r2SCAN meta-GGA run on c-BN, H(N), net charge -2, off-centre H in the optimised geometry, akin to an interstitial with an adjacent vacancy finished: d(H–N) for the nearest N atom among the neighbours of H and of its original site = 1.04 Å, H–N bond-stretching force constant (closest N atom among the neighbours of H and of its original site) = 28.8 eV/Å², interatomic distance from H to each of its 2nd to 3rd nearest N among the neighbours of H and of its original site = 1.94 Å, H–N stretching force constant for the 2nd to 3rd nearest N atoms among the neighbors of H and of its initial site = -0.8 eV/Å², d(H–B) for the nearest B atom among the neighbours of H and of its original site = 2.03 Å, H–B bond-stretching force constant (closest B atom among the neighbours of H and of its original site) = 3.2 eV/Å²
r2SCAN meta-GGA run on wurtzite InN (P63mc), interstitial H, charge +1 finished: nearest-neighbor H–N distance = 1.03 Å, distance between H and its 2 nearest In neighbours = 2.27 Å, 3rd shortest H–In interatomic distance = 2.29 Å, hydrogen–nitrogen separation for the 2nd to 3rd closest neighbouring nitrogen atoms = 2.63 Å
HSE06 hybrid DFT run on beta-Si3N4, H(i), defect charge of -1 (remark: its small supercell probably lowers the symmetry) finished: 6th shortest H–N interatomic distance = 2.29 Å, H–N stretching force constant for the 6th nearest N atom = 1.2 eV/Å²